Compound & Space group & Case & Method & Tensile surface stress averaged over directions [N/m] \\
\hline
hexagonal RbYTe$_{2}$ (rubidium yttrium telluride) & P6$_{3}$/mmc & (10-11) face, top layer half a layer of Y, then Rb & r2SCAN+rVV10 & -0.1 \\